the gas-phase ion-pair formation e⁻ + SiBr3 → SiBr2⁺ + Br⁻ + e⁻ / PBE0-D3(BJ)//ωB97X-D3(BJ) (remark: not checked against measurements) / 0 K thermochemical threshold energy 8.20 eV
gas-phase dissociative ionization e⁻ + ZnEt(NMe2) → Zn(NMe2)⁺ + C2H5 + 2 e⁻ / CCSD(T)//ωB97X-D3(BJ) (remark: not checked against measurements) / 0 K thermochemical threshold energy 10.49 eV
gas-phase ion-pair formation e⁻ + IrMeCl3 → IrMeCl2⁺ + Cl⁻ + e⁻ / r²SCAN-D4//ωB97X-D3(BJ) (remark: not checked against measurements; a ground state's spin is unsure) / 0 K thermochemical threshold energy 8.04 eV
process e⁻ + Co(CO)(NO)(OH2) → Co(CO)(OH2)⁻ + NO (DEA, gas phase) / CCSD(T)//ωB97X-D3(BJ) (remark: not checked against measurements; some of this molecule's thresholds have a large triples correction; a ground state's spin is unsure) / 0 K thermochemical threshold energy 1.26 eV
reaction MoCl2(CO)3(g) + e⁻ → MoCl(CO)3⁺(g) + Cl⁻(g) + e⁻ / B2GP-PLYP-D3(BJ)//ωB97X-D3(BJ) (remark: not checked against measurements; a ground state's spin is unsure) / 0 K thermochemical threshold energy 8.05 eV
gas-phase dissociative ionization e⁻ + Te(SiMe3)F → Te(SiMe3)⁺ + F + 2 e⁻ / CCSD(T)//ωB97X-D3(BJ) (remark: not checked against measurements) / 0 K thermochemical threshold energy 11.39 eV
gas-phase dissociative electron attachment e⁻ + InMe2(NiPr2) → InMe(NiPr2) + CH3⁻ / B2GP-PLYP-D3(BJ)//ωB97X-D3(BJ) (remark: not checked against measurements) / 0 K thermochemical threshold energy 2.70 eV
gas-phase dissociative ionization e⁻ + B(OiPr) → B⁺ + OiPr + 2 e⁻ / PBE0-D3(BJ)//ωB97X-D3(BJ) (remark: not checked against measurements) / 0 K thermochemical threshold energy 14.85 eV
NH2⁺ + SnF(NH2)2 + 2e⁻ fragmentation channel of gas-phase SnF(NH2)3 under electron impact / r²SCAN-D4//ωB97X-D3(BJ) (remark: not checked against measurements) / 0 K thermochemical threshold energy 13.85 eV
gas-phase dissociative ionization e⁻ + Si(NMe2)(OEt) → Si(OEt) + NMe2⁺ + 2 e⁻ / r²SCAN-D4//ωB97X-D3(BJ) (remark: not checked against measurements; a ground state's spin is unsure; the ion is taken intact, though it has a lower isomer) / 0 K thermochemical threshold energy 12.33 eV
gas-phase dissociative electron attachment e⁻ + PtHMe3 → PtMe3⁻ + H / B2GP-PLYP-D3(BJ)//ωB97X-D3(BJ) (remark: not checked against measurements) / 0 K thermochemical threshold energy 0.34 eV
the gas-phase dissociative electron attachment e⁻ + CHF2CHF → CHF2CF⁻ + H, parent molecule: 1,2,2-trifluoroethyl radical / CCSD(T)//ωB97X-D3(BJ) (remark: not checked against measurements) / 0 K thermochemical threshold energy 2.58 eV
the gas-phase dissociative ionization e⁻ + (SiMe2O)3 → C6H17O3Si3 (SMILES [CH2][Si]1(C)O[Si](C)(C)O[Si](C)(C)O1) + H⁺ + 2 e⁻, parent molecule: hexamethylcyclotrisiloxane / B2GP-PLYP-D3(BJ)//ωB97X-D3(BJ) (remark: not checked against measurements) / 0 K thermochemical threshold energy 17.83 eV
the gas-phase dissociative ionization e⁻ + SiH2I → SiHI⁺ + H + 2 e⁻ / PBE0-D3(BJ)//ωB97X-D3(BJ) (remark: not checked against measurements) / 0 K thermochemical threshold energy 11.21 eV
I⁻ production by DEA to gas-phase SiHFClI with SiHFCl as the neutral fragment / B2GP-PLYP-D3(BJ)//ωB97X-D3(BJ) (remark: not checked against measurements) / 0 K thermochemical threshold energy 0.31 eV
the gas-phase ion-pair formation e⁻ + SiH2(nBu) → SiH(nBu)⁺ + H⁻ + e⁻ / PBE0-D3(BJ)//ωB97X-D3(BJ) (remark: not checked against measurements) / 0 K thermochemical threshold energy 9.61 eV
gas-phase ion-pair formation e⁻ + GaMe(OAc) → Ga(OAc)⁺ + CH3⁻ + e⁻ / r²SCAN-D4//ωB97X-D3(BJ) (remark: not checked against measurements) / 0 K thermochemical threshold energy 9.99 eV
reaction SiFBr(g) + e⁻ → SiF⁺(g) + Br⁻(g) + e⁻ / PBE0-D3(BJ)//ωB97X-D3(BJ) (remark: not checked against measurements) / 0 K thermochemical threshold energy 8.17 eV
the gas-phase dissociative electron attachment e⁻ + WH2Cl2 → WHCl2⁻ + H / CCSD(T)//ωB97X-D3(BJ) (remark: not checked against measurements) / 0 K thermochemical threshold energy 1.05 eV
the gas-phase dissociative ionization e⁻ + PH2(OEt) → PH(OEt) + H⁺ + 2 e⁻ / PBE0-D3(BJ)//ωB97X-D3(BJ) (remark: not checked against measurements) / 0 K thermochemical threshold energy 16.80 eV
the gas-phase dissociative ionization e⁻ + GaOF → GaF + O⁺ + 2 e⁻ / CCSD(T)//ωB97X-D3(BJ) (remark: not checked against measurements) / 0 K thermochemical threshold energy 16.40 eV
gas-phase dissociative ionization e⁻ + InCpMe → InCp + CH3⁺ + 2 e⁻ / PBE0-D3(BJ)//ωB97X-D3(BJ) (remark: not checked against measurements) / 0 K thermochemical threshold energy 10.22 eV
electron-impact cracking of Y(SiH3)Cl2 gas to YCl2⁺ + SiH3 + 2e⁻ / PBE0-D3(BJ)//ωB97X-D3(BJ) (remark: not checked against measurements) / 0 K thermochemical threshold energy 8.97 eV
the gas-phase dissociative ionization e⁻ + C2H3F → CHF + CH2⁺ + 2 e⁻, parent molecule: fluoroethylene / CCSD(T)//ωB97X-D3(BJ) / 0 K thermochemical threshold energy 17.23 eV
gas-phase ion-pair formation e⁻ + CuCp(PF3) → Cu(PF3)⁺ + Cp⁻ + e⁻ / ωB97M-V//ωB97X-D3(BJ) (remark: not checked against measurements) / 0 K thermochemical threshold energy 8.42 eV
gas-phase dissociative electron attachment e⁻ + SiCl(OMe)2 → SiCl(OMe) + OCH3⁻ / r²SCAN-D4//ωB97X-D3(BJ) (remark: not checked against measurements) / 0 K thermochemical threshold energy 1.55 eV
OH⁺ + ScO + 2e⁻ fragmentation channel of gas-phase ScO(OH) under electron impact / CCSD(T)//ωB97X-D3(BJ) (remark: not checked against measurements) / 0 K thermochemical threshold energy 17.70 eV
gas-phase ion-pair formation e⁻ + dmp → (CH3)2NCH2CHCH2⁺ + H⁻ + e⁻, parent molecule: 3-dimethylaminopropyl radical / CCSD(T)//ωB97X-D3(BJ) (remark: not checked against measurements) / 0 K thermochemical threshold energy 8.40 eV
gas-phase dissociative ionization e⁻ + InMe2(CH2tBu) → InMe2⁺ + CH2tBu + 2 e⁻ / ωB97M-V//ωB97X-D3(BJ) (remark: not checked against measurements) / 0 K thermochemical threshold energy 8.47 eV
gas-phase dissociative ionization e⁻ + BCl(NMe2) → B(NMe2)⁺ + Cl + 2 e⁻ / r²SCAN-D4//ωB97X-D3(BJ) (remark: not checked against measurements) / 0 K thermochemical threshold energy 12.16 eV
gas-phase dissociative electron attachment e⁻ + SH(OMe) → S(OMe)⁻ + H / CCSD(T)//ωB97X-D3(BJ) (remark: not checked against measurements) / 0 K thermochemical threshold energy 1.58 eV
H⁻ production by DEA to gas-phase RuH(PF3)4 with Ru(PF3)4 as the neutral fragment / r²SCAN-D4//ωB97X-D3(BJ) (remark: not checked against measurements) / 0 K thermochemical threshold energy 2.11 eV